Computed values

[r²SCAN+U] SrCo2(PO4)2·2H2O [C2/m]: Co 3d PDOS per atom integrated over occupied states = 7.2, barycentre of the filled part of the Co 3d band referenced to the valence band edge E_v = -2.47 eV, H 1s PDOS per atom integrated over occupied states = 0.4, barycentre of the filled part of the H 1s band referenced to the valence band edge E_v = -8.56 eV, P 3p PDOS per atom integrated over occupied states = 1.0, barycentre of the filled part of the P 3p band referenced to the valence band edge E_v = -5.61 eV
[DFT (r2SCAN)] NiPdAuSn [F-43m]: Sn 5s PDOS per atom integrated over occupied states = 1.4, E_F-referenced center of mass of the occupied Sn 5s partial DOS = -8.34 eV, Sn 5p PDOS per atom integrated over occupied states = 2.9, E_F-referenced center of mass of the occupied Sn 5p partial DOS = -4.17 eV
[r²SCAN+U] BiCoFeO5 [Pbam]: Fe 3d PDOS per atom integrated over occupied states = 5.7, E_F-referenced center of mass of the occupied Fe 3d partial DOS = -5.77 eV, O 2p PDOS per atom integrated over occupied states = 5.0, E_F-referenced center of mass of the occupied O 2p partial DOS = -3.40 eV
[DFT (r2SCAN)] LaAuIn₆ [P4/mmm, tetragonal]: La 5d PDOS per atom integrated over occupied states = 1.9, E_F-referenced center of mass of the occupied La 5d partial DOS = -2.19 eV, La 4f PDOS per atom integrated over occupied states = 0.2, E_F-referenced center of mass of the occupied La 4f partial DOS = -1.00 eV, Au 5d PDOS per atom integrated over occupied states = 9.6, E_F-referenced center of mass of the occupied Au 5d partial DOS = -5.36 eV
[DFT (r2SCAN)] β-BaZr(PO₄)₂: Ba 5p PDOS per atom integrated over occupied states = 6.0, barycentre of the filled part of the Ba 5p band referenced to the valence band edge E_v = -10.28 eV, Zr 4d PDOS per atom integrated over occupied states = 1.7, barycentre of the filled part of the Zr 4d band referenced to the valence band edge E_v = -4.22 eV, P 3p PDOS per atom integrated over occupied states = 1.0, barycentre of the filled part of the P 3p band referenced to the valence band edge E_v = -4.83 eV
[DFT (r2SCAN)] Y₆InGa₂ [Immm, orthorhombic]: Y 4d PDOS per atom integrated over occupied states = 1.9, E_F-referenced center of mass of the occupied Y 4d partial DOS = -1.35 eV, In 5s PDOS per atom integrated over occupied states = 1.2, E_F-referenced center of mass of the occupied In 5s partial DOS = -5.71 eV, In 5p PDOS per atom integrated over occupied states = 2.6, E_F-referenced center of mass of the occupied In 5p partial DOS = -1.74 eV
[DFT (r2SCAN)] Y₄PtPSe₂ [P2/m, monoclinic]: Se 4p PDOS per atom integrated over occupied states = 4.7, E_F-referenced center of mass of the occupied Se 4p partial DOS = -4.43 eV
[r²SCAN+rVV10] V₄SiTe₈ [F-43m, cubic]: V 3d PDOS per atom integrated over occupied states = 3.9, E_F-referenced center of mass of the occupied V 3d partial DOS = -1.65 eV, Si 3p PDOS per atom integrated over occupied states = 2.5, Te 5s PDOS per atom integrated over occupied states = 1.8, E_F-referenced center of mass of the occupied Te 5s partial DOS = -11.46 eV, Te 5p PDOS per atom integrated over occupied states = 4.4
[DFT (r2SCAN)] Cu₂InVSe₄ [Ama2, orthorhombic]: Cu 3d PDOS per atom integrated over occupied states = 9.7, barycentre of the filled part of the Cu 3d band referenced to the valence band edge E_v = -2.42 eV, In 5s PDOS per atom integrated over occupied states = 1.9, barycentre of the filled part of the In 5s band referenced to the valence band edge E_v = -3.27 eV, In 5p PDOS per atom integrated over occupied states = 0.9, V 3d PDOS per atom integrated over occupied states = 3.9
[DFT (r2SCAN)] Rh6PtZn [C2/m]: Rh 4d PDOS per atom integrated over occupied states = 8.2, E_F-referenced center of mass of the occupied Rh 4d partial DOS = -2.88 eV, Pt 5d PDOS per atom integrated over occupied states = 8.8, E_F-referenced center of mass of the occupied Pt 5d partial DOS = -3.97 eV, Zn 3d PDOS per atom integrated over occupied states = 10, E_F-referenced center of mass of the occupied Zn 3d partial DOS = -7.15 eV
[DFT (r2SCAN)] Ba₃CaIr₂O₉ [P-3m1, trigonal]: Ba 5p PDOS per atom integrated over occupied states = 5.9, E_F-referenced center of mass of the occupied Ba 5p partial DOS = -11.95 eV, Ir 5d PDOS per atom integrated over occupied states = 6.3, E_F-referenced center of mass of the occupied Ir 5d partial DOS = -4.67 eV, O 2p PDOS per atom integrated over occupied states = 5.1, E_F-referenced center of mass of the occupied O 2p partial DOS = -3.54 eV
[r²SCAN+rVV10] C₁₁H₁₂F₃NO₂ [P2₁, monoclinic]: N 2p PDOS per atom integrated over occupied states = 2.5, barycentre of the filled part of the N 2p band referenced to the valence band edge E_v = -6.79 eV, F 2p PDOS per atom integrated over occupied states = 5.2, barycentre of the filled part of the F 2p band referenced to the valence band edge E_v = -5.84 eV
[DFT (r2SCAN)] LaRh₅P₂ [Immm, orthorhombic]: La 5d PDOS per atom integrated over occupied states = 2.1, E_F-referenced center of mass of the occupied La 5d partial DOS = -2.89 eV, La 4f PDOS per atom integrated over occupied states = 0.2, E_F-referenced center of mass of the occupied La 4f partial DOS = -1.81 eV, Rh 4d PDOS per atom integrated over occupied states = 8.2, E_F-referenced center of mass of the occupied Rh 4d partial DOS = -2.75 eV
[DFT (r2SCAN)] Fe₂CoAuN [P4/mmm, tetragonal]: Fe 3d PDOS per atom integrated over occupied states = 6.6, E_F-referenced center of mass of the occupied Fe 3d partial DOS = -3.28 eV, Co 3d PDOS per atom integrated over occupied states = 7.7, E_F-referenced center of mass of the occupied Co 3d partial DOS = -2.49 eV, Au 5d PDOS per atom integrated over occupied states = 9.7, E_F-referenced center of mass of the occupied Au 5d partial DOS = -5.33 eV
[DFT (r2SCAN)] Nb₃V₃Sb₂ [R32, rhombohedral]: Sb 5p PDOS per atom integrated over occupied states = 3.5, E_F-referenced center of mass of the occupied Sb 5p partial DOS = -4.31 eV
[DFT (r2SCAN)] BaGeB₂Se₆ [P1, triclinic]: Ba 5p PDOS per atom integrated over occupied states = 6.0, barycentre of the filled part of the Ba 5p band referenced to the valence band edge E_v = -12.77 eV, Ge 4s PDOS per atom integrated over occupied states = 1.3, barycentre of the filled part of the Ge 4s band referenced to the valence band edge E_v = -9.46 eV, Ge 4p PDOS per atom integrated over occupied states = 2.3, B 2p PDOS per atom integrated over occupied states = 2.3